DFT results

With r2SCAN+rVV10, we obtain for glassy Ge₃₄Si₃₅Te₃₁ (remark: a learned potential made the glass) a harmonic heat capacity at 500 K of 0.324 J g⁻¹ K⁻¹ and a harmonic heat capacity at 600 K of 0.328 J g⁻¹ K⁻¹.
With r2SCAN, we obtain for melt-quenched amorphous Al₁₉Si₃₁Zr₅₀ (remark: a learned potential made the glass) a harmonic heat capacity at 500 K of 0.404 J g⁻¹ K⁻¹ and a harmonic heat capacity at 600 K of 0.409 J g⁻¹ K⁻¹.